## CsSnF2Br (Cm, No. 8)
DFT-r2SCAN results
computed band-gap energy: 3.32 eV

## AgSnBi (I4mm, No. 107), (100) surface, 6.7 Å film
HISS results
remark: doubtful: it includes the strain energy of another functional's geometry
surface energy γ: 0.42 J/m^2

## Ba2CuF6 (Cmce), neutral Cu vacancy, 36-atom cell
DSH results
remark: doubtful
computed widest band gap in the vicinity of the Fermi level: 4.548 eV

## SnGe6 (Imm2, No. 44), As-on-Ge substitution (As_Ge) (site 2 of 7), 1 in 24
DFT (LDA) results
remark: doubtful: it includes the strain energy of another functional's geometry
substitution energy E_sub: 0.52 eV

## Mn2AuS4 (Fd-3m, No. 227), neutral Au-on-S antisite (Au_S), 28-atom cell, from the pure elements
DFT-HSE06 results
remark: doubtful: it includes the strain energy of another functional's geometry
formation energy E_f: 1.64 eV

## CaZn2GaSi (I-4m2), (100) surface, 6.0 Å film
DFT-HSE06 results
remark: doubtful: it includes the strain energy of another functional's geometry
surface energy γ: 0.86 J/m^2

## La2WN4 (Fddd, No. 70), (001) surface, 13.1 Å film
DFT-r2SCAN results
computed band-gap energy: 1.62 eV

## CoPt2Ni (P4/mmm, No. 123)
rVV10+SOC results
total magnetic moment per atom: 0.76 μB per atom

## Sc3CuZn3Si2 (P-62m, No. 189), (10-10) surface, 22.1 Å film
DFT-HSE06 results
WF: 3.44 eV

## Sc3RhCu2 (P-3m1, No. 164)
optB88-vdW results
remark: doubtful: it includes the strain energy of another functional's geometry
formation energy from the elements: -0.58 eV per atom

## NaGaSi (P6_3/mmc, No. 194), (11-20) surface, 4.1 Å film
DFT-HSE06 results
remark: doubtful: it includes the strain energy of another functional's geometry
surface energy γ: 0.79 J/m^2

## VCo3 (Pm-3m), Zn substituting for V, 1 in 8
r2SCAN+SOC results
substitution energy E_sub: 1.41 eV

## ZrF4, neutral vacant Zr site (Va_Zr) in a sheet, 40-atom cell
DFT (LDA) results
remark: doubtful: the moment doesn't fit the electron count, so bands are partly filled on this k-mesh
computed widest band gap in the vicinity of the Fermi level: 4.514 eV
computed electronic gap between occupied and empty levels: 0.000 eV

## Zn3InFeO6 (R3m)
DFT-r2SCAN results
remark: not the ground state
mean density of states in a window of roughly ±0.4 eV centred on EF: 0.139 states/eV per atom
spin polarisation in the vicinity of the Fermi level: 54.98 %
max. atomic spin moment ms: 4.019 Bohr magnetons

## Ge7S3SeTe3 (P1, No. 1), neutral S self-interstitial (S_i), 70-atom cell, from the pure elements
DFT-PBEsol results
remark: doubtful
formation energy E_f: 0.78 eV

## ZrTi2Se6 (C2/m, No. 12), sheet, 1 layer
HISS+SOC results
remark: doubtful: this k-mesh is coarse for a metal
electron affinity: 5.17 eV